formula; case; method; remark; electric quadrupole interaction constant C_Q(⁶⁷Zn) [MHz]
low-density amorphous InGaZnO4 (5.24 g/cm³); Zn atom (bonded to 4 O at 1.90 to 2.10 Å), non-defective cell, melt-quench realization 6; r2SCAN with semicore states; "such values missed their lab check; a learned potential made the glass"; 24.0
amorphous In-Zn oxide (In:Zn = 1:3); Zn atom (bonded to 4 O at 1.95 to 2.04 Å) (the higher in coupling of 2 such), defect-free, quenched sample 1; LAK on r2SCAN geometries; "such values missed their lab check; a learned potential made the glass"; 46.4
amorphous In-Ga-Zn oxide (In:Ga:Zn = 1:3:6); "Zn atom (bonded to 5 O; 3.70 Å from the defect) at interstitial H (charge -1; as a hydroxyl; nearest metals Zn at 2.4 Å, Zn at 2.4 Å, Zn at 2.6 Å, Zn at 2.7 Å and In at 2.7 Å)"; LAK on r2SCAN geometries; "such values missed their lab check; a learned potential made the glass; it may ionize in a larger cell; metals trap two of the electrons, and in HSE06 such forms are almost never as stable as charge +1"; 9.7